Calculated properties

When GaBNP [P-6m2] is calculated with PBEsol+D3, the volume per atom is 15 Å3/atom.

When tetragonal KMgScN2 [P-4m2, #115] is calculated with PBE+rVV10L, the electron band mass is 0.39 mₑ.

We ran PET-OMat-S (machine-learned potential) on rhombohedral TiV3O6 [R3, #146] and found that its lowest optical-branch frequency at the BZ center (negative for an imaginary mode) is 205.3 cm-1.

We ran vdW-DF-cx on orthorhombic KLaPt2Sb2 [Pmm2, #25] (-0.5% biaxial strain in the (001) plane) and found that its average DOS within approximately ±0.2 eV of the Fermi level is 0.558 states/eV per atom.

We ran GGA-PBEsol on cubic Li3Hg [Fm-3m, #225] (remark: doubtful) and found that its a-axis length is 6.446 Å and its mean distance to the closest neighbouring atom is 2.791 Å. Experiment gives Li3Hg (Fm-3m) a = 6.561 Å (BiF3 type (D03)).

When orthorhombic YNi4GeSi [Pnma, #62] is calculated with GGA-PBE, the maximum local spin moment is 0.000 μ_B.

We ran GGA-PBE on orthorhombic Mg2Cd2S3Se [Cmmm, #65] (-1% biaxial strain in the (010) plane) (remark: doubtful: the gap is so narrow that the bands may be crossed or inverted) and found that its theoretical E_g^dir is 0.073 eV.

We ran SCAN on MoIr [P-3m1] and found that its theoretical band gap is 0.0 eV. As measured, MoIr (Pmma) has a band gap of 0 eV (a metal, no gap).

We ran GGA-PBEsol on rhombohedral CSi7 [R3, #146] (-0.8% biaxial strain in the (0001) plane) and found that its a-axis length is 8.681 Å, its lattice parameter c is 5.656 Å, its volumetric mass density is 2.815 g cm⁻³, its mean distance to the closest neighbouring atom is 2.070 Å, its smallest first-neighbour distance of carbon is 1.901 Å and its longest C bond length in the first coordination shell is 1.971 Å.

We ran PET-OMat-S (machine-learned potential) on SrCu2O3 [Cmmm] (at 4.5 GPa) (remark: without LO-TO splitting) and found that its highest optical phonon frequency at Γ is 594 cm-1.

We ran GGA-PBE on monoclinic Ga2AlN3 [Cm, #8] (-1.5% uniaxial strain along [100]) and found that its orientationally averaged effective hole mass (harmonic average) is 0.555 mₑ, its strain energy per atom is 2.259 meV per atom and its stress along the uniaxial loading direction (positive for tension) is -4.208 GPa.

When monoclinic Li7Co3Mn2O12 [C2/m, #12] is calculated with PBE+U, the maximum local spin moment is 3.070 μ_B.

We ran GGA-PBEsol on Ta3AlC2 MAX phase and found that its formation enthalpy is -0.6 eV/atom.

We ran r²SCAN on trigonal In2AlP2As [P3m1, #156] (at 3 GPa) and found that its a-axis length is 4.061 Å, its lattice parameter c is 9.994 Å, its volumetric mass density is 4.579 g cm⁻³, its mean distance to the closest neighbouring atom is 2.447 Å, its smallest first-neighbour distance of phosphorus is 2.332 Å and its longest P bond length in the first coordination shell is 2.531 Å.

When tetragonal Sr2MgWO6 [I4/m, #87] (-2% biaxial strain in the (001) plane) is calculated with GGA-PBE, the static relative permittivity is 21.

We ran AM05 on monoclinic Cu2InGaO4 [C2/m, #12] (at 5 GPa) and found that its electron band mass is 0.47 mₑ.

We ran GGA-PBEsol on orthorhombic Ir2NiCuAl4 [Cmmm, #65] and found that its formation enthalpy is -0.7 eV/atom.

We ran PET-OMAD-S (machine-learned potential) on 51R-SiC and found that its formation enthalpy is -0.3 eV/atom. Experimentally, SiC (3C, F-43m) has a formation enthalpy of -64 kJ/mol.

We ran DFT-LDA on hexagonal TaMoS4 [P-6m2, #187] (+0.75% biaxial strain in the (0001) plane) and found that its theoretical band gap is 0.0 eV.

We ran GGA-PBEsol on γ-Ge3N4 [Fd-3m] (-0.75% biaxial strain in the (001) plane) and found that its lowest optical-branch frequency at the BZ center (negative for an imaginary mode) is 147.5 cm-1.

When rhombohedral LiCo7O8 [R-3m, #166] is calculated with AM05 (remark: doubtful), the average DOS within approximately ±0.4 eV of the Fermi level is 1.278 states/eV per atom and the spin polarisation in the vicinity of the Fermi level is -9.01 %.

When willemite-II Si3N4 [I-43d] is calculated with GGA-PBEsol, the incompressibility is 260 GPa. As measured, Si3N4 (β, P63/m) has a bulk modulus of 220 GPa (ceramic, isotropic polycrystal).

We ran HSE on monoclinic YSc4GaN6 [C2, #5] (on the lattice of YSc4InN6) and found that its theoretical band gap is 1.6 eV.

When tetragonal GaAl2Sb3 [I-4m2, #119] is calculated with r²SCAN, the volume per atom is 29 Å3/atom.